- NbCoP (space group P-62m), (10-10) surface, 20.8 Å film: DFT (r2SCAN) work function 3.79 eV